DFT results

orthorhombic ZnSr₂P₂ (#36) by r2SCAN+rVV10 -> average phonon frequency of the Sr atoms 122 cm^-1, average phonon frequency of the Zn atoms 125 cm^-1, average phonon frequency of the P atoms 233 cm^-1
orthorhombic TiAg₂SrS₄ (#23) by DFT (r2SCAN) -> average phonon frequency of the Ag atoms 74 cm^-1, average phonon frequency of the Sr atoms 82 cm^-1, average phonon frequency of the Ti atoms 265 cm^-1, average phonon frequency of the S atoms 216 cm^-1
tetragonal Ag₂La₂O₂SeS (#99) by DFT (r2SCAN) -> average phonon frequency of the Ag atoms 76 cm^-1, average phonon frequency of the La atoms 131 cm^-1, average phonon frequency of the O atoms 367 cm^-1, average phonon frequency of the Se atoms 126 cm^-1, average phonon frequency of the S atoms 191 cm^-1
orthorhombic CaKF₃ (#62) by DFT (r2SCAN) -> average phonon frequency of the K atoms 120 cm^-1, average phonon frequency of the Ca atoms 252 cm^-1, average phonon frequency of the F atoms 224 cm^-1
tetragonal InCd₂AgSe₄ (#121) by r2SCAN+rVV10 -> average phonon frequency of the Ag atoms 74 cm^-1, average phonon frequency of the Cd atoms 98 cm^-1, average phonon frequency of the In atoms 124 cm^-1, average phonon frequency of the Se atoms 148 cm^-1
tetragonal NiCoNb₄ (#97) by DFT (r2SCAN) -> average phonon frequency of the Nb atoms 159 cm^-1, average phonon frequency of the Co atoms 204 cm^-1, average phonon frequency of the Ni atoms 222 cm^-1
pyrochlore Ru₂Dy₂O₇ by DFT (r2SCAN) -> average phonon frequency of the Dy atoms 124 cm^-1, average phonon frequency of the Ru atoms 246 cm^-1, average phonon frequency of the O atoms 443 cm^-1
BiGaRuO6 (P42nm) by DFT (r2SCAN) -> DOS-weighted average phonon frequency ωav 361 cm^-1, Debye temperature from the mean lattice vibrational frequency 693 K, max. phononic bandgap width 42 cm^-1, ZPE 67.2 meV per atom, specific heat at constant volume at 298 K 0.359 J/(g K)
rhombohedral C₈H₁₂FeK₂N₁₂ (#148) by r2SCAN+rVV10 -> average phonon frequency of the K atoms 118 cm^-1, average phonon frequency of the Fe atoms 347 cm^-1, average phonon frequency of the C atoms 803 cm^-1, average phonon frequency of the N atoms 572 cm^-1, average phonon frequency of the H atoms 1694 cm^-1
SiSeS (Cmmm) by r2SCAN+rVV10 -> average phonon frequency of the Si atoms 378 cm^-1, average phonon frequency of the Se atoms 144 cm^-1, average phonon frequency of the S atoms 266 cm^-1
monoclinic ZrCu₂TeSeS (#12) by DFT (r2SCAN) -> DOS-weighted average phonon frequency ωav 159 cm^-1, Debye temperature from the mean lattice vibrational frequency 305 K, max. phononic bandgap width 79 cm^-1, ZPE 29.6 meV per atom, specific heat at constant volume at 298 K 0.309 J/(g K)
monoclinic C₇H₇NO₆Zn (#15) by r2SCAN+rVV10 -> average phonon frequency of the N atoms 734 cm^-1, average phonon frequency of the H atoms 1699 cm^-1, average phonon frequency of the Zn atoms 159 cm^-1, average phonon frequency of the C atoms 912 cm^-1, average phonon frequency of the O atoms 468 cm^-1
orthorhombic AuSrBaN (#63) by r2SCAN+rVV10 -> average phonon frequency of the Ba atoms 90 cm^-1, average phonon frequency of the Sr atoms 133 cm^-1, average phonon frequency of the Au atoms 48 cm^-1, average phonon frequency of the N atoms 296 cm^-1
LaAuSn (F-43m) by DFT (r2SCAN) -> average phonon frequency of the La atoms 118 cm^-1, average phonon frequency of the Au atoms 72 cm^-1, average phonon frequency of the Sn atoms 107 cm^-1
rhombohedral MoAlIn₂O₆ (#146) by r2SCAN+U -> average phonon frequency of the In atoms 172 cm^-1, average phonon frequency of the Al atoms 387 cm^-1, average phonon frequency of the Mo atoms 236 cm^-1, average phonon frequency of the O atoms 456 cm^-1
rhombohedral Sn₂TeAt₂ (#166) by r2SCAN+rVV10 -> average phonon frequency of the Sn atoms 73 cm^-1, average phonon frequency of the Te atoms 88 cm^-1, average phonon frequency of the At atoms 52 cm^-1